Simulation summary

gallium phosphate (space group #82) was studied in r²SCAN, where its formation energy equals -2.3 eV per atom. In the lab, GaPO4 (trigonal, P3121) shows a formation enthalpy of -1413 kJ/mol, or -2.441 eV/atom.